With PET-OMAD-S (machine-learned potential), we obtain for Al2 N6 Sc3 Y1 [P3m1, no. 156] (P3m1-ordered, unlike-pair fraction 25%) an E_form of -1.71 eV/atom. Calculations on Hf3 O8 Zr1 [Immm, no. 71] with LAK (remark: doubtful: it includes the strain energy of another functional's geometry) yield an E_form of -3.90 eV/atom. With DFT (LDA), we obtain for RuCo3Si4 [R3] an E_form of -0.70 eV/atom. With DFT (PBEsol), we obtain for Al2 As2 B1 Sb1 [P3m1, no. 156] an E_form of 0.12 eV/atom. With DFT (PBE), we obtain for HfNb2CN2 [P-3m1] an E_form of -1.16 eV/atom. Calculations on Cd2 Mn2 N1 [Cmmm, no. 65] with PET-OMat-S (machine-learned potential) (remark: doubtful) yield an E_form of 0.12 eV/atom. Calculations on In3 O6 Sc1 [R3, no. 146] with DFT (PBE) yield an E_form of -1.98 eV/atom. In the lab, Ge3N4 (phase not stated) shows a formation enthalpy of -15.7 kcal/mol (298 K). With DFT (r2SCAN), we obtain for beta-Ge3N4 [P63/m] (started as P63) (remark: doubtful: it includes the strain energy of another functional's geometry) an E_form of -0.14 eV/atom.